First-principles data

- tetragonal NiRb₂H₄ [I4/mmm]: DFT-PBEsol (remark: without LO-TO splitting) maximum zone-center phonon frequency (no LO-TO splitting) 1847 1/cm
- tetragonal AgHfGe₂ [P4/nmm]: HSE03 (remark: without LO-TO splitting) maximum zone-center phonon frequency (no LO-TO splitting) 207 1/cm
- V3Ni4 [I4/mmm]: MACE-MPA-0 (machine-learned potential) (remark: without LO-TO splitting) maximum zone-center phonon frequency (no LO-TO splitting) 229 1/cm
- cubic Ni₇Sb [Fm3̄m]: PET-OMat-S (machine-learned potential) (remark: without LO-TO splitting) maximum zone-center phonon frequency (no LO-TO splitting) 302 1/cm
- C5H4N2O2 [P21/m], at 1 GPa: r2SCAN+D3(BJ) (remark: without LO-TO splitting) maximum zone-center phonon frequency (no LO-TO splitting) 3272 1/cm
- triclinic HgZnCd₄Se₆ [P1]: SevenNet-0+D3(BJ) (machine-learned potential) (remark: without LO-TO splitting) maximum zone-center phonon frequency (no LO-TO splitting) 197 1/cm
- tetragonal Mo₃Ta₂ [I4/mmm]: DFT-PBEsol (remark: without LO-TO splitting) maximum zone-center phonon frequency (no LO-TO splitting) 265 1/cm
- cubic Cd₃SbCl₃ [Pm3̄m]: DFT-PBEsol (remark: without LO-TO splitting) maximum zone-center phonon frequency (no LO-TO splitting) 178 1/cm